According to LAK, a sheet of WS2 (+1% biaxial strain in its plane) has a work function φ of 6.1 eV. At the PW91 level, a sheet of Zr2SnPtTe8 shows a work function φ of 4.8 eV. According to PBEsol, an atomically thin sheet of ReSSe has a work function φ of 4.3 eV. According to HSEsol, an atomically thin sheet of Te₂W (remark: doubtful) has a work function φ of 3.9 eV.